Relaxed structures from a DFT study of interstitial O at the threading mixed (a+c) dislocation in GaN (P63mc)

They can include metastable forms and reference structures, such as a clean host or a free molecule. Learned potentials proposed many of the starting structures, and made any amorphous part.

The defect in the dipole's cell (Ga336N336O, charge +2), relaxed in r2SCAN:
673
Lattice="19.2073 -19.3712 2.4399 18.9034 19.3712 -3.2153 0 0 10.3674" pbc="T T T"
N 21.71 9.223 -1.782
N 16.968 11.983 -1.849
N 20.174 11.986 -1.757
N 23.337 12.004 -1.803
N 15.502 14.83 -1.784
N 18.737 14.765 -1.653
N 21.924 14.767 -1.641
Ga 28.03 7.481 -1.534
Ga 13.701 10.104 -1.512
Ga 15.303 7.263 -1.366
Ga 26.444 10.184 -1.39
N 20.627 17.538 -1.435
N 17.452 17.563 -1.446
Ga 16.903 10.103 -1.259
Ga 15.364 12.924 -1.283
Ga 26.611 4.744 -1.153
Ga 24.904 7.444 -1.218
Ga 23.296 10.171 -1.19
Ga 24.936 12.929 -1.197
Ga 18.547 7.345 -1.137
Ga 21.75 7.4 -1.092
Ga 20.116 10.135 -1.147
Ga 18.585 12.894 -1.119
Ga 21.778 12.913 -1.093
Ga 17.172 15.688 -0.987
Ga 20.328 4.618 -0.916
Ga 23.493 4.675 -0.948
Ga 20.367 15.673 -0.937
Ga 28.617 2.111 -0.815
Ga 35.342 0.976 -0.658
Ga 32.198 1.314 -0.653
Ga 25.422 1.983 -0.7
Ga 19.087 18.451 -0.717
Ga 19.137 1.826 -0.626
Ga 22.289 1.881 -0.636
Ga 27.248 -0.647 -0.353
N 32.596 4.836 -0.429
Ga 24.198 -0.864 -0.326
N 7.077 4.636 -0.275
Ga 34.184 3.815 -0.15
Ga 12.851 0.534 -0.129
N 10.355 4.564 -0.102
Ga 9.881 0.84 0.03
Ga 3.566 0.921 0.046
Ga 6.73 0.913 0.037
N 8.86 7.381 -0.044
Ga 26.259 -3.617 0.055
N 10.525 10.173 0.138
N 29.525 4.847 0.227
N 12.122 7.301 0.242
N 31.464 -4.545 0.287
Ga 16.799 -3.793 0.308
N 30.364 -1.977 0.34
Ga 5.44 3.693 0.264
Ga 8.652 3.657 0.337
Ga 28.031 -6.419 0.403
N 13.73 4.389 0.419
N 27.962 7.501 0.406
Ga 29.641 -3.848 0.511
Ga 7.205 6.457 0.465
N 13.73 10.144 0.458
Ga 11.929 3.562 0.565
Ga 31.197 4.255 0.634
N 15.333 7.264 0.606
N 26.396 10.202 0.553
N 12.206 -4.758 0.71
Ga 10.427 6.394 0.658
N 24.884 7.431 0.728
N 16.917 10.115 0.705
N 15.372 12.952 0.682
Ga 15.402 -6.574 0.819
Ga 31.337 -6.442 0.836
N 26.585 4.705 0.79
N 18.565 7.328 0.825
N 20.112 10.138 0.809
N 23.272 10.177 0.76
N 18.57 12.916 0.84
N 24.888 12.959 0.751
N 17.129 4.496 0.928
Ga 29.588 6.665 0.852
N 21.755 7.381 0.862
Ga 12.086 9.171 0.901
N 21.745 12.935 0.86
N 33.456 -1.656 0.979
N 20.361 4.583 1.044
N 23.52 4.63 1.003
Ga 13.677 6.268 1.036
Ga 28.009 9.308 1.038
N 17.122 15.72 0.972
N 20.317 15.707 1.018
N 28.724 2.019 1.145
Ga 13.713 12.008 1.125
N 7.548 -7.371 1.218
Ga 13.849 -4.048 1.17
Ga 15.288 9.148 1.211
N 19.029 18.493 1.235
Ga 12.277 -6.567 1.316
N 9.224 -4.654 1.252
Ga 33.152 -3.567 1.283
N 35.337 1.021 1.302
N 32.152 1.324 1.298
N 16.014 1.634 1.349
N 19.174 1.78 1.333
N 22.343 1.839 1.321
N 25.524 1.879 1.261
Ga 26.491 6.557 1.291
Ga 24.873 9.267 1.325
N 30.398 -1.31 1.401
Ga 28.174 3.86 1.367
Ga 16.957 6.388 1.41
Ga 18.514 9.194 1.41
Ga 21.715 9.233 1.449
Ga 16.943 11.969 1.369
Ga 23.338 12.003 1.431
Ga 15.452 14.78 1.428
Ga 10.69 -9.216 1.477
N 6.158 -4.597 1.484
Ga 20.188 6.452 1.546
Ga 23.364 6.493 1.508
Ga 20.16 11.978 1.47
N 11.201 -1.978 1.555
N 24.26 -0.915 1.628
N 27.459 -0.879 1.595
Ga 15.594 3.506 1.58
Ga 18.706 14.742 1.569
Ga 21.902 14.752 1.589
N 8.055 -1.842 1.675
N 14.766 -1.366 1.697
N 17.91 -1.056 1.718
N 21.093 -0.96 1.661
Ga 35.147 -0.866 1.722
Ga 18.806 3.651 1.742
Ga 25.127 3.749 1.669
Ga 9.162 -6.489 1.762
Ga 10.829 -3.814 1.836
N 4.892 -1.826 1.753
Ga 32.136 -0.516 1.843
N 12.834 0.569 1.8
Ga 21.991 3.706 1.762
N 34.122 3.86 1.783
Ga 17.421 17.53 1.774
Ga 20.598 17.514 1.792
N 19.887 -3.744 2.018
N 23.052 -3.705 1.953
N 26.279 -3.681 2.018
N 3.586 0.946 2.001
N 6.752 0.944 1.991
N 9.895 0.885 1.981
Ga 23.975 0.965 2.04
Ga 27.201 1.051 1.978
N 23.065 -14.726 2.121
Ga 7.765 -3.699 2.123
Ga 17.67 0.831 2.1
Ga 20.808 0.916 2.075
Ga 30.468 1.965 2.109
Ga 33.861 2.008 2.09
N 19.898 -14.716 2.179
N 21.632 -6.481 2.192
N 24.826 -6.459 2.195
N 16.779 -3.878 2.245
Ga 4.631 -3.684 2.247
Ga 14.655 0.576 2.245
N 5.463 3.721 2.221
N 21.63 -11.977 2.266
N 24.824 -11.977 2.26
N 23.272 -9.223 2.269
N 26.482 -9.225 2.343
N 8.682 3.698 2.299
N 16.79 -14.639 2.361
N 18.479 -11.957 2.416
N 20.098 -9.239 2.353
N 18.482 -6.53 2.364
N 28.048 -6.48 2.366
N 29.535 -3.78 2.423
Ga 19.558 -1.879 2.436
Ga 22.717 -1.834 2.385
Ga 25.871 -1.791 2.361
Ga 12.88 -1.4 2.4
Ga 9.704 -1 2.379
Ga 6.519 -0.926 2.446
N 7.228 6.485 2.425
Ga 19.609 -18.45 2.513
Ga 16.395 -2.032 2.525
Ga 28.909 -1.926 2.536
Ga 3.347 -0.92 2.484
N 11.961 3.594 2.524
N 31.044 3.823 2.451
N 16.944 -9.241 2.602
N 10.461 6.423 2.624
Ga 21.474 -15.683 2.717
N 15.348 -11.908 2.722
Ga 21.498 -4.617 2.692
Ga 24.671 -4.584 2.687
Ga 11.563 1.695 2.716
Ga 2.042 1.849 2.726
Ga 8.383 1.816 2.726
Ga 5.209 1.851 2.709
Ga 18.341 -15.67 2.819
N 15.344 -6.55 2.757
N 31.352 -6.368 2.792
Ga 32.696 4.704 2.843
N 29.538 6.575 2.789
Ga 20.064 -12.913 2.931
Ga 23.218 -12.912 2.854
Ga 21.696 -10.151 2.938
Ga 24.864 -10.143 2.926
Ga 20.092 -7.403 2.948
Ga 23.236 -7.371 2.855
Ga 26.42 -7.375 2.937
Ga 18.395 -4.675 2.852
Ga 27.875 -4.635 2.899
Ga 7.096 4.609 2.948
N 12.115 9.183 2.873
N 13.789 -9.224 2.989
N 13.729 -3.772 2.99
N 13.734 6.287 3.013
N 27.965 9.268 2.978
Ga 18.556 -10.15 3.106
Ga 28.079 -10.141 3.066
Ga 10.358 4.521 3.111
N 13.721 12.045 3.096
Ga 16.947 -12.866 3.155
N 12.202 -11.872 3.173
Ga 16.973 -7.424 3.222
Ga 29.677 -7.33 3.206
N 33.091 -3.557 3.227
N 26.444 6.505 3.235
Ga 8.847 7.365 3.173
N 15.312 9.158 3.181
N 12.214 -6.515 3.255
Ga 15.32 -4.71 3.317
N 28.092 3.76 3.311
N 24.848 9.246 3.271
N 16.955 11.99 3.335
Ga 15.422 -10.113 3.426
N 10.632 -9.189 3.418
Ga 31.342 -4.493 3.428
N 16.98 6.373 3.375
N 18.525 9.193 3.371
N 21.708 9.222 3.401
Ga 10.487 10.168 3.353
N 20.169 11.987 3.427
N 23.335 12.004 3.381
N 15.46 14.835 3.4
N 15.538 3.515 3.521
Ga 29.652 4.814 3.494
N 20.178 6.429 3.502
N 23.333 6.461 3.457
Ga 12.078 7.278 3.452
N 18.724 14.767 3.53
N 21.919 14.768 3.543
Ga 13.85 -12.74 3.561
N 25.061 3.701 3.612
Ga 13.842 -7.425 3.652
N 9.1 -6.451 3.705
N 35.083 -0.822 3.672
N 18.766 3.62 3.699
N 21.942 3.662 3.715
Ga 13.757 4.404 3.651
Ga 28.025 7.486 3.653
Ga 13.683 10.133 3.662
N 20.625 17.538 3.747
N 17.447 17.567 3.732
Ga 12.265 -10.075 3.844
N 10.733 -3.732 3.771
N 32.04 -0.575 3.76
Ga 15.297 7.273 3.815
Ga 26.442 10.185 3.794
N 27.069 1.012 3.915
N 30.28 1.388 3.921
Ga 16.896 10.108 3.923
Ga 15.345 12.934 3.896
Ga 12.351 -4.714 3.957
N 17.621 0.789 4.049
N 20.75 0.864 4.027
N 23.898 0.907 3.994
N 33.836 2.093 4.029
Ga 26.602 4.743 4.034
Ga 18.545 7.348 4.046
Ga 24.902 7.444 3.966
Ga 20.114 10.136 4.035
Ga 23.295 10.171 3.994
Ga 24.935 12.929 3.987
Ga 10.707 -7.395 4.108
N 7.696 -3.651 4.068
Ga 17.08 4.548 4.14
Ga 21.749 7.398 4.091
Ga 18.578 12.896 4.063
Ga 21.775 12.913 4.09
N 4.573 -3.645 4.198
Ga 33.443 -1.758 4.171
N 14.616 0.547 4.178
Ga 23.493 4.668 4.233
Ga 17.155 15.693 4.185
Ga 20.361 15.674 4.244
N 22.654 -1.888 4.337
N 25.797 -1.847 4.308
N 12.825 -1.328 4.336
N 9.643 -0.948 4.338
Ga 20.326 4.618 4.267
N 19.502 -1.937 4.39
N 28.91 -1.739 4.41
N 3.287 -0.878 4.438
N 6.457 -0.88 4.401
Ga 28.564 2.12 4.379
N 19.619 -18.421 4.469
Ga 7.571 -7.367 4.46
Ga 9.252 -4.678 4.496
N 16.39 -2.112 4.475
Ga 35.334 0.968 4.531
Ga 32.21 1.271 4.525
Ga 22.286 1.878 4.546
Ga 25.428 1.948 4.472
Ga 19.086 18.452 4.464
N 21.446 -4.66 4.644
N 24.641 -4.616 4.646
Ga 30.277 -0.476 4.647
Ga 15.985 1.71 4.571
Ga 19.134 1.826 4.557
N 21.485 -15.659 4.67
Ga 6.149 -4.611 4.72
N 11.499 1.781 4.673
N 1.987 1.89 4.679
N 5.161 1.893 4.664
N 8.341 1.866 4.682
N 18.33 -15.643 4.769
N 23.227 -12.892 4.808
N 23.221 -7.385 4.81
N 18.317 -4.736 4.797
N 27.879 -4.586 4.839
Ga 11.146 -2.067 4.788
Ga 27.258 -0.741 4.804
N 32.566 4.794 4.766
N 20.049 -12.899 4.88
N 21.682 -10.149 4.889
N 24.876 -10.128 4.884
N 20.048 -7.426 4.895
N 26.441 -7.358 4.901
Ga 8.023 -1.877 4.902
Ga 14.735 -1.284 4.934
Ga 17.879 -0.993 4.94
Ga 21.045 -0.92 4.887
Ga 24.189 -0.876 4.858
N 7.076 4.64 4.91
N 28.106 -10.122 5.032
Ga 4.863 -1.848 4.981
Ga 34.17 3.792 5.042
N 16.901 -12.86 5.097
N 18.516 -10.157 5.051
Ga 12.849 0.535 5.055
N 10.354 4.568 5.082
N 8.862 7.393 5.141
Ga 18.093 -17.505 5.227
N 16.902 -7.463 5.165
N 29.707 -7.303 5.179
Ga 23.003 -3.674 5.181
Ga 26.191 -3.629 5.244
Ga 9.879 0.841 5.213
Ga 3.563 0.921 5.229
Ga 6.728 0.914 5.22
N 15.203 -4.803 5.254
Ga 19.861 -3.706 5.252
N 10.529 10.205 5.324
Ga 19.95 -14.752 5.414
Ga 23.101 -14.752 5.351
N 15.355 -10.151 5.367
Ga 21.623 -6.459 5.425
Ga 24.796 -6.434 5.421
N 31.301 -4.419 5.382
Ga 5.44 3.695 5.447
N 29.543 4.836 5.422
N 12.12 7.309 5.426
N 13.752 -12.84 5.5
Ga 21.658 -11.989 5.5
Ga 24.834 -11.985 5.488
Ga 23.273 -9.216 5.499
Ga 16.795 -3.794 5.492
Ga 29.463 -3.633 5.488
Ga 8.651 3.659 5.521
Ga 16.855 -14.704 5.6
Ga 20.119 -9.234 5.591
Ga 26.467 -9.21 5.57
N 13.767 -7.465 5.592
Ga 18.497 -6.504 5.606
Ga 28.006 -6.413 5.612
N 13.727 4.392 5.601
Ga 7.207 6.464 5.649
N 27.971 7.497 5.591
N 13.731 10.147 5.634
Ga 18.524 -11.981 5.656
Ga 11.927 3.564 5.749
N 26.399 10.201 5.737
N 12.203 -10.117 5.783
Ga 16.986 -9.256 5.846
Ga 10.426 6.399 5.842
N 15.331 7.266 5.787
N 12.205 -4.757 5.894
Ga 31.185 4.139 5.856
N 24.882 7.436 5.911
N 16.917 10.115 5.888
N 23.272 10.178 5.943
N 15.383 12.959 5.867
N 24.89 12.958 5.934
Ga 15.401 -11.958 5.969
N 10.642 -7.419 6.047
Ga 15.4 -6.574 6.003
Ga 31.284 -6.325 5.967
N 26.58 4.719 5.974
Ga 29.599 6.652 6.04
N 18.563 7.329 6.008
N 21.751 7.385 6.044
N 20.112 10.139 5.992
N 18.575 12.916 6.023
N 21.748 12.935 6.043
N 33.477 -1.679 6.129
N 17.126 4.497 6.111
Ga 12.084 9.18 6.083
N 17.155 15.727 6.147
Ga 13.845 -9.25 6.234
N 20.355 4.585 6.227
N 23.506 4.644 6.182
Ga 13.676 6.271 6.219
Ga 28.013 9.305 6.222
N 20.328 15.708 6.2
N 28.638 2.056 6.313
Ga 13.739 11.989 6.302
Ga 12.271 -11.902 6.417
N 7.547 -7.371 6.402
N 9.223 -4.654 6.435
Ga 13.847 -4.047 6.356
Ga 33.089 -3.556 6.435
N 32.245 1.401 6.439
N 25.469 1.921 6.428
Ga 15.292 9.145 6.394
N 19.048 18.496 6.417
Ga 12.277 -6.567 6.5
N 35.343 1.026 6.494
N 16.01 1.634 6.532
N 19.166 1.781 6.516
N 22.323 1.847 6.503
Ga 26.491 6.566 6.475
Ga 24.873 9.27 6.509
N 30.298 -0.443 6.59
Ga 28.174 3.883 6.564
Ga 16.956 6.388 6.593
Ga 18.515 9.194 6.594
Ga 21.714 9.235 6.633
Ga 16.952 11.966 6.553
Ga 23.34 12.003 6.615
Ga 15.516 14.783 6.615
Ga 10.689 -9.216 6.661
N 6.156 -4.597 6.668
N 11.2 -1.978 6.738
N 27.234 -0.736 6.718
Ga 20.186 6.454 6.729
Ga 23.359 6.501 6.691
Ga 20.164 11.977 6.654
N 21.073 -0.958 6.844
N 24.212 -0.902 6.814
Ga 15.594 3.506 6.765
Ga 25.11 3.774 6.847
Ga 18.725 14.74 6.753
Ga 21.909 14.751 6.773
Ga 9.161 -6.489 6.946
N 4.891 -1.826 6.936
N 8.054 -1.842 6.859
N 14.762 -1.368 6.88
N 17.902 -1.056 6.902
Ga 35.149 -0.863 6.91
Ga 32.165 -0.524 6.91
Ga 18.803 3.652 6.925
Ga 21.983 3.711 6.945
Ga 10.828 -3.814 7.02
N 12.832 0.568 6.984
N 34.142 3.88 6.973
Ga 17.454 17.53 6.963
Ga 20.61 17.515 6.976
N 23.033 -3.702 7.138
Ga 30.393 1.627 7.148
N 18.033 -17.459 7.18
N 19.879 -3.746 7.203
N 26.221 -3.632 7.204
Ga 28.874 -1.564 7.223
N 3.587 0.946 7.184
N 6.752 0.943 7.174
N 9.895 0.885 7.164
Ga 23.949 0.976 7.221
Ga 27.112 1.126 7.158
N 23.064 -14.723 7.305
Ga 7.764 -3.699 7.306
Ga 17.665 0.831 7.284
Ga 20.796 0.917 7.258
Ga 33.864 2.031 7.29
N 19.893 -14.718 7.363
N 24.828 -11.966 7.446
N 21.63 -6.482 7.377
N 24.826 -6.445 7.379
N 16.775 -3.88 7.43
Ga 4.628 -3.684 7.43
N 29.374 -3.388 7.369
Ga 14.653 0.575 7.428
N 5.464 3.721 7.405
N 16.774 -14.653 7.542
N 21.629 -11.976 7.45
N 20.096 -9.242 7.537
N 23.274 -9.218 7.454
N 26.494 -9.19 7.532
N 18.479 -6.534 7.549
N 8.682 3.698 7.483
N 18.473 -11.963 7.6
N 28.072 -6.366 7.576
Ga 19.547 -1.881 7.62
Ga 22.693 -1.832 7.567
Ga 25.828 -1.758 7.561
Ga 12.877 -1.4 7.584
Ga 9.704 -1 7.563
Ga 6.518 -0.927 7.629
N 7.229 6.485 7.609
Ga 19.604 -18.452 7.697
Ga 16.39 -2.034 7.71
Ga 3.346 -0.92 7.667
N 11.961 3.593 7.707
N 31.054 3.772 7.67
N 16.94 -9.249 7.787
N 10.462 6.421 7.808
Ga 21.472 -15.682 7.9
N 15.335 -11.925 7.908
N 15.343 -6.553 7.941
Ga 21.491 -4.618 7.877
Ga 24.663 -4.57 7.871
Ga 11.562 1.694 7.899
Ga 2.044 1.85 7.909
Ga 8.382 1.816 7.909
Ga 5.21 1.851 7.893
Ga 18.335 -15.672 8.003
Ga 23.22 -12.907 8.038
Ga 23.241 -7.366 8.038
N 31.372 -6.32 7.957
Ga 18.39 -4.679 8.036
Ga 27.937 -4.445 8.026
Ga 32.678 4.705 8.007
N 29.543 6.57 7.974
Ga 20.062 -12.914 8.115
Ga 21.698 -10.149 8.121
Ga 24.874 -10.125 8.109
Ga 20.091 -7.405 8.131
Ga 26.445 -7.32 8.115
Ga 7.096 4.609 8.131
N 12.123 9.176 8.055
Ga 28.083 -10.123 8.248
N 13.788 -9.227 8.173
N 13.729 -3.774 8.175
N 13.737 6.282 8.196
N 27.967 9.267 8.162
Ga 16.939 -12.875 8.338
Ga 18.554 -10.155 8.289
Ga 10.358 4.519 8.295
N 13.765 11.997 8.272
N 12.202 -11.876 8.355
Ga 16.971 -7.43 8.406
Ga 29.684 -7.286 8.381
N 12.215 -6.517 8.439
N 33.164 -3.527 8.416
N 26.446 6.508 8.419
Ga 8.847 7.363 8.356
N 15.325 9.142 8.364
Ga 15.319 -4.713 8.501
N 28.099 3.762 8.505
N 24.849 9.247 8.455
Ga 10.491 10.154 8.535
Ga 15.416 -10.125 8.609
N 10.635 -9.191 8.602
Ga 29.68 4.788 8.649
N 16.985 6.368 8.559
N 23.332 6.466 8.64
Ga 12.08 7.271 8.636
N 18.53 9.19 8.554
Ga 13.833 -12.773 8.745
N 15.54 3.513 8.706
N 20.18 6.429 8.686
Ga 13.841 -7.429 8.836
Ga 31.605 -4.579 8.752
N 32.248 -0.474 8.833
N 25.056 3.722 8.793
Ga 13.76 4.401 8.836
N 9.102 -6.452 8.888
N 35.133 -0.819 8.864
N 18.769 3.619 8.883
N 21.944 3.666 8.9
Ga 12.266 -10.081 9.029
N 10.734 -3.733 8.954
Ga 12.351 -4.716 9.14
O 28.754 -1.239 9.103
N 27.053 1.091 9.124
N 30.322 1.375 9.088
Ga 30.43 -0.564 9.224
N 17.624 0.788 9.233
N 20.754 0.866 9.212
N 23.906 0.921 9.18
N 33.841 2.119 9.249
Ga 10.708 -7.397 9.292
N 7.698 -3.652 9.252
Ga 17.083 4.545 9.326
N 4.577 -3.645 9.381
Ga 33.5 -1.73 9.382
N 14.618 0.547 9.361
N 22.669 -1.883 9.523
N 25.841 -1.812 9.527
N 12.826 -1.329 9.52
N 9.645 -0.949 9.522
Ga 7.573 -7.368 9.643
N 19.509 -1.935 9.575
N 3.295 -0.878 9.621
N 6.46 -0.88 9.584
N 19.622 -18.42 9.652
Ga 9.253 -4.679 9.679
N 16.394 -2.111 9.66
N 21.463 -4.655 9.83
N 24.686 -4.598 9.836
Ga 15.987 1.708 9.755
N 5.163 1.892 9.847
N 21.488 -15.658 9.853
Ga 6.152 -4.612 9.904
N 11.5 1.779 9.857
N 1.991 1.89 9.862
N 8.343 1.864 9.865
N 18.336 -15.639 9.952
N 23.229 -12.889 9.991
N 23.233 -7.376 9.994
N 18.324 -4.734 9.981
N 28.015 -4.517 10.023
Ga 11.148 -2.067 9.972
N 20.053 -12.896 10.064
N 21.687 -10.144 10.072
N 24.882 -10.121 10.066
N 20.054 -7.421 10.078
N 26.458 -7.341 10.078
Ga 8.025 -1.877 10.086
Ga 14.737 -1.284 10.118
Ga 17.884 -0.993 10.124
Ga 21.053 -0.919 10.072
N 18.52 -10.152 10.233
N 28.109 -10.123 10.213
Ga 4.868 -1.849 10.165
N 16.909 -12.85 10.279
N 16.906 -7.46 10.348
Ga 18.096 -17.502 10.409
N 29.736 -7.313 10.355
N 15.207 -4.802 10.438
Ga 19.87 -3.705 10.435
Ga 23.025 -3.67 10.364
Ga 23.103 -14.751 10.534
N 15.359 -10.146 10.549
Ga 19.954 -14.75 10.597
Ga 21.63 -6.456 10.609
Ga 24.809 -6.425 10.604
N 13.759 -12.829 10.683
Ga 21.661 -11.986 10.683
Ga 24.836 -11.982 10.67
Ga 23.278 -9.211 10.683
Ga 26.473 -9.206 10.75
Ga 16.865 -14.691 10.785
Ga 18.53 -11.975 10.839
Ga 20.124 -9.23 10.774
N 13.768 -7.464 10.775
Ga 18.501 -6.502 10.789
N 12.204 -10.116 10.967
Ga 16.989 -9.253 11.028
Ga 15.405 -11.954 11.147
N 10.643 -7.419 11.231
Ga 13.847 -9.25 11.417
Ga 12.273 -11.904 11.598
N 18.04 -17.453 12.363
